Q: What does r²SCAN+rVV10 give for Ru adatom on Ru(0001) at a B step with a triangular microfacet and Ni at every third edge site (remark: the program warned about an electronic state; functionals disagree on its spin; the slab's magnetism may be an artefact; the added element's arrangement is assumed)?
A: The step-foot site energy referenced to the terrace is -0.611 eV.

Q: What does r²SCAN ΔSCF on r²SCAN+rVV10 geometries give for a C atom (in C8H13Pt; bonded to 3 H and C) of the adsorbed product of the step Pt(MeCp)Me3 → Pt(MeCp)Me2* + Me* on pristine copper (111) substrate (surface concentration Γ = 1.14 nm⁻²) (remark: not checked against measurements; the product may have lower forms; the hole is probably overscreened in this small cell; a charge-transfer final state, so the main line may lie higher)?
A: The core-level C 1s binding-energy shift (relative to C bonded to 3 H and C in gaseous Pt(MeCp)Me3, after adding the adsorbate-free surface's work function) is -0.36 eV and the final-state (screening) part of the C 1s shift (relative to C bonded to 3 H and C in gaseous Pt(MeCp)Me3, after adding the adsorbate-free surface's work function) is -1.58 eV.

Q: What does LDA give for O-deficient, Y-doped monoclinic ZrO₂ (P21/c), 12.5% of cation sites holding Y and 3.12% of O sites empty for charge neutrality (Zr₂₈Y₄O₆₂ SQS supercell, one configuration, matched to the polar phase's (001) plane at 0% biaxial strain, own lowest-energy orientation) (remark: not checked against measurements)?
A: The shortest lattice parameter of the pseudocubic cell is 5.056 angstrom, the intermediate pseudocubic lattice parameter is 5.220 angstrom and the largest pseudocubic lattice parameter is 5.275 angstrom.

Task: estimate the G0W0@ωB97X-D3(BJ)//ωB97X-D3(BJ) result for gaseous Sn(SMe)4 (name: tetrakis(methanethiolato)tin).
Answer: binding energy of occupied level 1 counted down from the HOMO, degenerate levels counted once 9.2 eV

Q: What does LAK on r²SCAN geometries give for an O atom (bonded to 3 Ga; 2.96 Å from the defect) at an O vacancy with one H 2.9 Å away (charge -1; as H on metal; the missing O was bonded to 3 Ga; the metals nearest to the vacant site are Ga at 1.6 Å, Ga at 1.6 Å, Ga at 2.1 Å, Ga at 3.4 Å and Ga at 3.4 Å) in amorphous gallium-zinc oxide (5:1 Ga:Zn) (remark: such values missed their lab check; a learned potential made the glass; metals trap two of the electrons)?
A: The C_Q (e²qQ/h) of ¹⁷O is 5.31 MHz.

Q: What does HSE06 give for the F(O)–Nb(Zr) pair in monoclinic zirconia (charge +1, spin 1/2, on the O site with 3 Zr at a mean 2.09 Å, about C1 symmetry, nucleus: Zr with 7 O at 2.05 to 2.29 Å, 3.37 Å from the atom with the most spin) (remark: not checked against measurements)?
A: The quadrupole interaction constant eQV_zz/h for zirconium-91 is -25.8 MHz and the quadrupolar asymmetry parameter ηQ is 0.07.

Task: estimate the rev-vdW-DF2 result for Nb_Co in CoSi(100) (Co/Si-terminated, site depth 3.0 Å) (remark: this method missed its lab check on pure metals).
Answer: segregation energy relative to the equivalent site 4.3 Å below the surface (negative if this site is favored) -0.56 eV

Task: estimate the HSE06 result for the Si(Al)–Zr(Al) pair in alpha-alumina (charge -1, spin 1/2, about C1 symmetry, nucleus: Al with 6 O at 1.71 to 2.15 Å, 3.38 Å from the atom with the most spin) (remark: this charge is never the stable one; the isotropic part lacks core polarization).
Answer: a_iso(²⁷Al) 16.5 MHz and axial part b of the aluminum-27 hyperfine interaction (A∥ = A_iso + 2b) 1.03 MHz

Task: estimate the LAK on r²SCAN geometries result for an O atom (bonded to 2 In and 1 Ga; 2.86 Å from the defect) at an O vacancy with two H 2.2 and 4.7 Å away (charge +2; as one H on metal and a hydroxyl; the missing O was bonded to 2 In, 1 Ga and 1 Zn; the metals nearest to the vacant site are Zn at 2.0 Å, Ga at 2.1 Å, In at 2.5 Å, In at 2.9 Å and Ga at 3.2 Å) in amorphous indium gallium zinc oxide with an atomic ratio of In:Ga:Zn = 1:2:1 (remark: such values missed their lab check; a learned potential made the glass).
Answer: C_Q (e²qQ/h) of ¹⁷O 4.42 MHz

Q: What does B2GP-PLYP-D3(BJ)//ωB97X-D3(BJ) give for Mo(CO)₄·NC5H5 → Mo(CO)₄ + NC5H5 (gas phase) (py: pyridine) (remark: not checked against measurements)?
A: The bond dissociation energy D_0 is 1.63 eV.

Task: estimate the PBEsol on r²SCAN geometries result for the recoil ejection of SiF from the surface of H-terminated Si(110) (initially one H per surface Si) with 2.4 H atoms per nm² replaced by F (center-of-mass impulse on SiF along the outward normal, with its Si atom 1.31 Å below the highest atom and 3 Si-Si bonds to the substrate, cell area 1.25 nm², T = 0 K) (remark: the same calculation in r2SCAN missed its lab check on differences between elements' cohesive energies).
Answer: unrelaxed binding energy of SiF (cost of removal as a neutral unit, all atoms fixed) 6.55 eV

Task: estimate the HSE06 result for F on O's site in amorphous In-Ga oxide (In:Ga = 1:1) (at an O site originally bonded to Ga at 1.88 Å, Ga at 1.90 Å, In at 2.18 Å) (remark: a learned potential made the glass; not checked against measurements; one site in one model; one of its charges may have a lower form; a lower form exists; may include the glass's own relaxation; it settled at another place or with other bonds).
Answer: (1+/1-) charge transition level below the CBM -0.94 eV

Task: estimate the HSE06 on r²SCAN geometries result for an O atom (bonded to 1 In, 2 Ga and 1 Zn; 3.35 Å from the defect) at interstitial H (charge -1; as H on metal; nearest metals In at 1.9 Å, In at 2.0 Å, Ga at 3.0 Å, Ga at 3.2 Å and In at 3.4 Å) in amorphous indium gallium zinc oxide with an atomic ratio of In:Ga:Zn = 2:3:1 (remark: such values missed their lab check; a learned potential made the glass; the structure isn't a minimum in HSE06; usually not the lowest form at this charge).
Answer: C_Q (e²qQ/h) of ¹⁷O 5.22 MHz

Task: estimate the r²SCAN+rVV10 on rev-vdW-DF2 geometries result for an ordered monolayer of the sulfonic acid C10H5F17O3S (R-SO3H → RSO3* + ½ H2, R = 1H,1H,2H,2H-perfluorodecyl) on uncoated RuAl(110) substrate (3.19 molecules/nm², 2 per cell) (remark: not checked against measurements; r2SCAN+rVV10's magnetism here may be an artefact).
Answer: energy change per molecule on reaction of the gas with the uncoated surface (negative if energy is released) -2.63 eV and substrate work function before coating 4.82 eV

Q: What does PBEsol at r²SCAN's lattice give for the C(O)–Sr(Hf) pair in HfO₂ (hafnium oxide) (space group Pca2₁) (q = +1, 3-coordinate O site, point group C1)?
A: The ⟨d(C–O)⟩ over 2 O neighbors of the defect C is 1.396 angstrom.

Task: estimate the RPBE on rescaled r²SCAN geometries result for a free-standing 0.76 nm diameter [100] nanowire of ScAl (space group Pm-3m) (8 atoms per repeat, as Al4Sc4) (remark: not checked against measurements).
Answer: energy ΔE above the bulk crystalline phase (T = 0 K) 0.875 eV atom⁻¹ and excess energy normalized by the nominal surface area at 0 K 1.36 J m⁻²